Calculated properties

Q: What does r2SCAN give for the (100) surface of Pd5Al3 (Pbam) (ending in Pd over Al)?
A: The outer atoms move out from slab middle (Pd) is -0.18 Å.